Simulation summary

crystal  space group  functional  low-frequency dielectric constant  measured
AgAlGeS4  I-4  r²SCAN  7.8  -
ZrSe2  R-3m  r²SCAN and r²SCAN+rVV10  40.8  -
YAsP4  P21/m  r²SCAN  13.7  -
samarium gold antimonide Sm3Au3Sb4  I-43d  r²SCAN and r²SCAN+rVV10  28.9  -
zinc tantalum oxide ZnTaO3  P-1  r²SCAN  26.9  -
ordered Hg0.5Cd0.5Te  I-42d  r²SCAN and r²SCAN+rVV10  16.1  -
TlCuHfSe3  Cmcm  r²SCAN  44.9  -
Ag5(PO4)Se  P4/nmm  r²SCAN  13.5  -
MgCdTe2  P3m1  r²SCAN and r²SCAN+rVV10  8.6  -
cubic tripotassium antimonide  -  r²SCAN and r²SCAN+rVV10  14.2  -
magnesium cadmium zinc oxide Mg30CdZnO32  P4/mmm  r²SCAN  10.6  -
CaLa2S4 (calcium lanthanum sulphide)  I-42d  r²SCAN  21.0  -
MgMnN2  R-3m  r²SCAN and HSE06  23.5  -
barium tin sulfide BaSn2S5  Pccn  r²SCAN and r²SCAN+rVV10  12.1  -
ZnInON  Pca21  r²SCAN  12.3  -
Y3WO7  C2221  r²SCAN+U and HSE06  49.9  -
Sr4MnTiO8  Cmmm  r²SCAN+U and HSE06  24.9  -
Sn4GeTe4Se  R3m  r²SCAN and r²SCAN+rVV10  318.0  -
Magnéli phase Ti7O13  -  r²SCAN+U and HSE06  41.8  -
LuRhO3  Pnma  r²SCAN  17.8  -
SiSeS  Ima2  r²SCAN and r²SCAN+rVV10  5.5  -
BaY2CuO5 (Y-211)  Pnma  r²SCAN and HSE06  17.6  static permittivity 8.3 (ceramic, microwave frequency, cold isostatically pressed)
SrHf4(AsO4)6  R-3  r²SCAN  10.7  -
Li3Al(BO3)2  P-1  r²SCAN  6.0  static permittivity 4.9 (ceramic, microwave frequency)